We ran RPBE on r2SCAN geometries on vacancy-mediated migration of vanadium in nickel monoaluminide (NiAl) in Pm-3m (on Ni's site, paired with a vacancy of Ni, rich limits set by the pure elements or spontaneous vacancies, ignoring other compounds) (remark: the same calculation in r2SCAN missed its lab check; an upper bound; diffusion in real samples may be far faster) and found that its diffusion activation energy at the equilibrium vacancy concentration under Ni-rich conditions is 3.42 eV and its diffusion activation energy at the equilibrium vacancy concentration under Al-rich conditions is 2.38 eV.
We ran RPBE ΔSCF on r2SCAN+rVV10 geometries on a C atom (bonded to 3 H and C; C-C 1.51 Å) of intact adsorbed Ru(EtCp)2 on adsorbate-free Mo(110) (coverage 0.89 per nm²) (remark: not checked against measurements; partly dissociated, with a bond stretched by over 18%) and found that its core-level C 1s binding-energy shift (relative to C bonded to 3 H and C in gaseous Ru(EtCp)2, after adding the adsorbate-free surface's work function) is -0.95 eV.
We ran HSE06 on the Ni_Hf defect in hafnon (hafnium orthosilicate) (charge -2, spin 1, about C2v symmetry, nucleus: Ni with 6 O at 2.07 to 2.20 Å, part of the defect and with the most spin) (remark: not checked against measurements) and found that its ⁶¹Ni quadrupole coupling constant is -13.9 MHz and its quadrupolar asymmetry parameter ηQ is 0.38.
We ran HSE06 on r2SCAN+rVV10 geometries on magnesium-doped wurtzite ZnS (41.7% of cation sites) (stress-free, one quasi-random Zn28Mg20S48 cell) (remark: this method missed its lab check) and found that its computed bandgap (counting any defect levels) is 3.87 eV.
When gaseous BMe3(SMe2) (name: (dimethyl sulfide)trimethylboron) is calculated with binary-encounter-Bethe (BEB) theory on Hartree-Fock orbitals with an ωB97M-V threshold (remark: this method missed its lab check), the maximum total ionisation cross section by electron impact is 20.4 Å².
When a substrate-free ZrO2 film 6 cation layers thick, cut parallel to the (-111) plane of the monoclinic P21/c crystal (with 2 H2O taken up on each face, doped with 1 Ge for Zr per 44 Å² cell, dopants in the middle layers) is calculated with one-shot HSE06 on r2SCAN+rVV10 orbitals and geometries (remark: not checked against measurements; sensitive to the arrangement of H; the k-mesh can miss a band edge), the E_vac − E_VBM averaged over both surfaces is 7.29 eV, the E_vac − E_CBM averaged over both faces is 2.09 eV and the computed bandgap (counting any surface states) is 5.20 eV.
When a Si vacancy with added 4 H near the interface of HfO2/SiO2 on Si0.75Ge0.25(001) strained to Si (3.1 Å into the Si0.75Ge0.25 from interface 1, the upper (001) face of Si0.75Ge0.25 against SiO2) is calculated with HSE06 (remark: one site in one model), the total spin moment in charge state 0 is 0.00 μ_B.
When Mn replacing Al at the coincidence interface between RuAl(110) and Ti(0001) (most stable site, one solute atom per 1.26 nm², matched at 10:18 surface cells, rotated by 5.3°, Ti strained by -2.2% and -4.2%) is calculated with r2SCAN (remark: an idealized interface, with no sites tried inside the Ti; a lower structure may exist; a lower, rearranged form isn't counted), the d_min(Mn-Ru) at the Mn solute is 2.57 Å, the d_min(Mn-Al) at the Mn solute is 2.85 Å, the Bader charge of the Mn solute is 0.70 e, the Hirshfeld spin moment of the Mn solute is 3.15 μ_B and the Mn solute Voronoi volume is 13.5 Å³.
When Ge–Si oxidation by HO2⁻(aq) in SiGe modeled as the Ge(SiH3)(OH)F-SiH3 cluster (3 further explicit waters, etchant at 1 mol/L, multistep oxidation) is calculated with ωB97M-V/C-PCM//B3LYP-D4 (remark: this method missed its lab check; ωB97M-V's barriers for Ge and SiGe are far above those from measured etch rates), the free energy of activation ΔG_act (25 °C, max. rise from reactants or any prior minimum, even off-path) is 49.8 kJ mol⁻¹ and the decadic logarithm of the Eyring–Polanyi rate per bond in s⁻¹ at 25 °C with etchant at 1 mol dm⁻³ is 4.1.
When an O atom (bonded to 3 In and 1 Zn; 3.15 Å from the defect) at an O vacancy (charge +2; the missing O was bonded to 2 In, 1 Ga and 1 Zn; nearest metals In at 2.3 Å, In at 2.3 Å, Ga at 2.3 Å, Zn at 2.4 Å and Ga at 3.6 Å) in In-Ga-Zn oxide (amorphous, 3:2:1 metal atomic ratio) is calculated with r2SCAN (remark: not checked against measurements; a learned potential made the glass; includes a lasting rearrangement of the glass; without the cell's charged background, about 0.2 eV higher per unit of positive charge; with the core hole its sign may differ), the initial-state O 1s binding energy relative to the average for oxygen in the defect-free film is 0.08 eV and the initial-state O 1s core-level shift (CLS) from the same atom's binding energy in the pristine structure is -0.07 eV.
When boron on Si sites in the tetragonal MoSi2(110) / Ti-terminated TiN(111) coincidence interface (substituting for Si 0.6 Å from the interface plane, one solute atom per 0.71 nm², matched at 4:9 surface cells, rotated by 0.1°, TiN strained by 0.9% and 0.6%) is calculated with r2SCAN (remark: not checked against measurements; an idealized interface, with no sites tried inside the TiN), the segregation energy relative to a substitutional site in bulk MoSi2 (negative = favorable segregation) is -0.42 eV.
When the Rh_i defect in vanadium mononitride (VN) in P-6m2 is calculated with r2SCAN, the Bader charge on Rh is -0.20 e, the local magnetic moment on Rh is 0 μ_B, the trace of the relaxation volume tensor is 23.8 Å³, the closest Rh-N contact is 1.84 Å and the closest Rh-V contact is 2.17 Å.
When the reaction HI* → H* + I* on Si-terminated PtSi(011) (axes b < a < c) precovered with 6.3 I per nm² (1.58 nm² cell) is calculated with optB88-vdW//rev-vdW-DF2 (remark: the same calculation in rev-vdW-DF2 missed its lab check on clean surfaces' barriers; the surface itself rearranges), the energy barrier for the surface reaction from the adsorbed initial state is 0.94 eV, the reverse reaction barrier with respect to separately adsorbed products is 0.86 eV and the TS energy vs. gas-phase reactant is 0.63 eV.
When P42/nmc Hf0.5Zr0.5O2 containing 3.12 cation% Al, 3.12 cation% Gd and compensating vacancies on 1.56% of O sites (stress-free, one quasi-random Hf15Zr15AlGdO63 cell) is calculated with HSE06 (remark: the same calculation in r2SCAN+rVV10 missed its lab check; the tetragonal cell is distorted, and is tetragonal only on average; functionals disagree widely), the εr^S (static, mean) is 51.1, the smallest principal component of the clamped static dielectric tensor is 19.4, the intermediate principal component of the static permittivity tensor (clamped) is 40.3 and the largest principal static εr at constant strain is 93.5.
When a v_Ga-Mg_Ga pair in β-gallium(III) oxide (on the Ga site with 4 O neighbours at a mean 1.84 Å and the Ga site with 6 O neighbours at a mean 2.00 Å, net spin 1 μB at charge +1 and 2 μB at charge 0, in a metastable form at charge +1 and 0) is calculated with HISS (remark: the same atoms are lower as another defect; may be a broken-symmetry spin state; one charge is never the lowest (negative U); the pair isn't bound at some charges; such values missed their lab check), the FWHM at 0 K of the luminescence from electron capture by a centre of charge +1 is 0.58 eV.
We ran HSE06 on the Mo_Ga defect in gallium(III) arsenide (GaAs) (in its lowest form at each charge) (remark: the spin is unsure) and found that its hydrostatic strain-induced shift in formation energy for charge state q = 0 at ΔV/V = -1.5% is 18 meV, its hydrostatic strain-induced shift in formation energy for charge state q = 0 at ΔV/V = +1.5% is -16 meV, its change in defect formation energy at -2% biaxial strain in the (001) plane, most favorable orientation, charge state 0 is -11 meV, its change in defect formation energy at +2% biaxial strain in the (001) plane, most favorable orientation, charge state 0 is -49 meV, its ΔE_form (-1% strain, uniaxial stress ∥ [110], q = 0, most stable orientation) is -2 meV and its ΔE_form (+1% strain, uniaxial stress ∥ [110], q = 0, most stable orientation) is -11 meV.
We ran PBEsol on HSE06 geometries on a C dangling bond (backed by three Si) with added F (charge 0; 0.4 Å into the 4H-SiC from the interface at the C face (000-1) of 4H-SiC; nearest its centre are C at 0.7 Å, F at 0.7 Å and Si at 2.1 Å) in a stack of Al2O3 on 4H-SiC(0001) (remark: atoms' shifts narrowly missed their lab check; one small model of the interface; includes a wider rearrangement of the stack) and found that its initial-state shift in the 1s binding energy of one carbon atom caused by the defect centered 3.1 Å away is 0.06 eV, its initial-state shift in the 1s binding energy of one oxygen atom caused by the defect centered 3.3 Å away is -0.23 eV, its initial-state shift in the 2p binding energy of one aluminum atom caused by the defect centered 3.4 Å away is 0.23 eV, its initial-state contribution to the defect-induced C 1s binding-energy shift ΔEB, averaged over 2 atoms at a distance of 3.5 Å from the defect center is 0.11 eV and its initial-state shift in the 1s binding energy of one carbon atom caused by the defect centered 3.6 Å away is 0.21 eV.
We ran r2SCAN on O_i near Al2O3/As-terminated In0.5Ga0.5As(001) (0.2 Å into the In0.5Ga0.5As from interface 1, the upper As-terminated (001) face of In0.5Ga0.5As against Al2O3, bonded to 1 Al + 1 As at charge +2, bonded to 1 Al + 1 As at charge 0) (remark: one site in one model; shallow levels aren't counted; includes a wider rearrangement of the stack) and found that its stable charge state across the In0.5Ga0.5As band gap is 0.00 e.
When an anatase TiO2 supercell of 16 formula units with 1 Sb substituting for Ti and 1 N for O (lowest arrangement found, stress-free, space group Pm, the ideal anatase cell's axes a ≤ b) is calculated with PBEsol (remark: not checked against measurements; includes local shifts around the defects), the polar displacement parallel to a averaged over titanium sites is 0.000 Å, the site-averaged Ti polar displacement δb is 0.001 Å, the c component of the average Ti polar displacement is 0.009 Å and the polarization estimated from nominal ionic charges is 1.5 μC/cm².
When the band of the Si-O stretch of OH bonded to Si (mixed with the bend of OH bonded to Si; motion of the slab's own bonds; the higher in wavenumber of 2 such; 2 modes per cell) at the reacting site after the step O-H* + Si(nPr)(OMe)3 → O-Si(OMe)3* + C3H8 on amorphous SiO2 with a surface OH density of 4.1 nm⁻² (1.5 nm² cell) is calculated with rev-vdW-DF2 (remark: one small patch, and a learned potential made the glass; the product may have lower forms), the average length of the stretching bonds is 1.620 Å.
When CH3O* on Ru(10-15) bearing 1.2 pre-adsorbed 1,3-cyclohexadiene (chd) molecules per nm² (1.69 nm² cell, chd: 1,3-cyclohexadiene) is calculated with RPBE//rev-vdW-DF2 (remark: the same calculation in rev-vdW-DF2 missed its lab check on clean surfaces), the energy of formation from CH4(g), H2O(g) and H2(g) is 0.87 eV.
When ZnTe (F-43m) with Ga on 1.56% of the Zn sites (2.8×10²⁰ cm⁻³) (periodic array of neutral dopants, at the undoped r2SCAN+rVV10 lattice, no spin-orbit coupling) is calculated with TASK on r2SCAN geometries (remark: not checked against measurements), the EV(doped) − EV(undoped) with the host cores aligned is -0.008 eV, the retained spectral weight at the valence band maximum (VBM) is 100 %, the Ga contribution to the valence band maximum is 0.1 %, the VBM spin splitting (minority − majority) is 0.007 eV, the energy shift of the bottom of the conduction band on doping, with the cores of the host atoms lined up is 0.029 eV and the unfolded weight at the conduction band edge Ec is 81 %.
We ran HSE06 on Re on Sn's site in rutile SnO2 in P42/mnm (net spin 1 μB at charge +2 and 2 μB at charge +1) (remark: such values missed their lab check) and found that its luminescence band width at 0 K for capture of a hole by the defect with charge +1 is 0.53 eV.
When I on As's site in InAl3As4 in P-43m (an ordered alloy) is calculated with DD-RSH-CAM, the nearest-neighbor I-Al distance (charge state 0) is 2.80 Å and the off-center distance of the I dopant, charge state 0 is 0.25 Å.